Computed values

m-zirconia, Co_Zr, net spin 5 μB at charge +2 and 4 μB at charge +1
functional: HISS
remark: the same atoms are lower as another defect; the spin is unsure; such values missed their lab check
emission width at 0 K (electron capture at charge +2): 0.50 eV

amorphous mixed oxide of indium, gallium and zinc in the atomic proportions 5:1:6, O atom (bonded to 1 In, 1 Ga and 2 Zn; 3.28 Å from the defect) at interstitial H (charge -1; as H on metal; nearest metals Zn at 1.6 Å, Zn at 1.7 Å, In at 2.7 Å, In at 3.4 Å and Ga at 3.6 Å)
functional: DFT-r2SCAN
remark: not checked against measurements; a learned potential made the glass; usually not the lowest form at this charge; includes a lasting rearrangement of the glass; without the cell's charged background, about 0.2 eV higher per unit of positive charge; with the core hole its sign may differ
initial-state O 1s binding-energy shift (relative to its element's mean in the defect-free film): 0.27 eV
initial-state O 1s binding-energy shift (relative to the same atom without the defect): 0.12 eV

gaseous Ba(OH), name: hydroxobarium
functional: r²SCAN-D4//ωB97X-D3(BJ)
remark: not checked against measurements
vertical ionization energy: 4.47 eV
adiabatic ionization energy: 4.43 eV
vertical electron affinity: 0.51 eV
adiabatic electron affinity: 0.53 eV
anion vertical detachment energy: 0.54 eV

neutral N atom interacting with a neutral Mo atom in vacuum, lowest electronic state found, spin-unrestricted
functional: scalar-relativistic r²SCAN
expectation value of S² (0.15 Å apart): 0.75
expectation value of S² (0.2 Å apart): 0.75
expectation value of S² (0.25 Å apart): 0.75
expectation value of S² (0.3 Å apart): 0.75
expectation value of S² (0.35 Å apart): 0.75
expectation value of S² (0.4 Å apart): 0.75

bare W(110), inhibitor layer of acetone (bound by acetone → C3H5O* + ½ H2), 1.48 nm² cell, 0.7 molecules per nm²
functional: r²SCAN+rVV10
mean length of the C-W bonds to the surface: 2.33 Å
mean length of the O-W bonds to the surface: 2.14 Å
mean Bader charge of a molecule's largest adsorbed fragment: -1.16 e
change in the cell's dipole moment from the uninhibited surface (positive if its positive end points outward): 0.35 e Å

amorphous mixed oxide of indium, gallium and zinc in the atomic proportions 1:3:6, O atom (bonded to 2 Ga and 2 Zn; 3.00 Å from the defect) at an O vacancy holding one H (charge +1; as H on metal; the missing O was bonded to 1 In and 2 Zn; nearest metals Zn at 1.9 Å, In at 2.1 Å, Zn at 2.4 Å, Zn at 3.0 Å and Zn at 3.0 Å)
functional: DFT-r2SCAN
remark: not checked against measurements; a learned potential made the glass; without the cell's charged background, about 0.2 eV higher per unit of positive charge; with the core hole its sign may differ
initial-state O 1s binding-energy shift (relative to its element's mean in the defect-free film): 0.67 eV
initial-state O 1s binding-energy shift (relative to the same atom without the defect): 0.14 eV

Ir⁻ production from gas-phase IrH by electron attachment with H atom loss
functional: ωB97M-V//ωB97X-D3(BJ)
remark: not checked against measurements
thermochemical threshold energy at 0 K: 1.63 eV

HfO2 + 6.25 at.% Lu + 6.25 at.% Nb (cation basis), orthorhombic Pbca, antipolar, stress-free, one quasi-random Hf28Lu2Nb2O64 cell
functional: HSE06 on r²SCAN+rVV10 geometries
remark: not checked against measurements
highest filled level relative to the polar Pca21 phase's (aligned at the anions): -0.13 eV
lowest empty level relative to the polar Pca21 phase's (aligned at the anions): -0.07 eV